Calculated properties

With r2SCAN+SOC, we obtain for a (110) slab of Mg<sub>2</sub>Nb<sub>2</sub>O<sub>7</sub> (No. 12) (t<sub>film</sub> = 10.4 Å) (remark: doubtful: it includes the strain energy of another functional's geometry) a surface energy γ of 0.7 J m⁻².
With DFT (PBEsol), we obtain for ZrInSb<sub>2</sub> (No. 38) (remark: without LO-TO splitting) a highest phonon wavenumber at q = 0 (without LO–TO splitting) of 190 cm-1.
Calculations on a neutral O interstitial (O<sub>i</sub>) in BaSrGeO<sub>4</sub> (No. 11) (calculated in a cell of 28 atoms) with HSE06 hybrid DFT yield a largest host-atom relaxation distance of 0.298 Å.
With HSE06 hybrid DFT, we obtain for Nb<sub>2</sub>W<sub>4</sub>Mo<sub>3</sub> (No. 164) (remark: doubtful: it includes the strain energy of another functional's geometry) a formation energy per atom of -0.1 eV per atom.
Calculations on Ba-site Sr (SrBa) (7-fold site) in Ba<sub>2</sub>SnBi<sub>2</sub> (No. 9) (1 out of 12) with r2SCAN+SOC (remark: doubtful: it includes the strain energy of another functional's geometry) yield a substitution energy E<sub>sub</sub> of 0.3 eV.
With PBEsol+DMFT, we obtain for a (001) slab of Fe<sub>3</sub>Pt<sub>2</sub> (No. 139) (t<sub>film</sub> = 9.2 Å) a maximum long-time d-shell magnetic moment in the paramagnetic phase of 2.920 Bohr magnetons and a largest instantaneous d-shell magnetic moment of 3.008 Bohr magnetons.
Calculations on neutral antisite Pt on the Pd sublattice (PtPd) in Ti<sub>2</sub>Pt<sub>3</sub>Pd<sub>3</sub> (No. 194) (calculated in a cell of 48 atoms) with r2SCAN+D3(BJ) yield an electronic density of states near the Fermi level (within about 0.4 eV) of 0.358 states/eV per atom.
Calculations on the neutral Pt vacancy (VPt) in FePtCu<sub>2</sub> (No. 99) (calculated in a cell of 32 atoms) with DFT (PBEsol) yield an avg. 1NN radial relaxation around the defect (+ outward, − inward) of -0.064 Å and a largest host-atom relaxation distance of 0.081 Å.